DFT results

According to DFT (PBEsol), Ba$_2$Sr$_3$InGa$_5$ (space group P$\bar{6}$m2, No. 187) has a density of states within about 0.4 eV of the Fermi energy of 0.584 states/eV per atom.
According to DFT (PBEsol), $\mathrm{Zn_{In}}$ in Pt$_4$In (space group C2/c, No. 15) (substitution level 1/6) (remark: doubtful: it relaxed to a cell whose proportions differ from the given one's by over 8%) has a density of states within about 0.4 eV of the Fermi energy of 0.637 states/eV per atom.